DFT results

At the LDA level, polar orthorhombic (Pca21) HfO2 with Sr on 3.12% of the cation sites and compensating vacancies on 1.56% of the O sites ((001) film at +1% biaxial strain, one quasi-random Hf31SrO63 cell, uniform polarization reversal through the tetragonal structure) (remark: not checked against measurements; the tetragonal structure is no minimum here, so the path may pass by others) shows an energy barrier for polarization reversal of 72.6 meV per formula unit, a total energy change on polarization reversal with the dopant configuration frozen of 24.5 meV per formula unit and a spontaneous polarization P_s (half the switched charge along c) of 49.3 μC/cm2.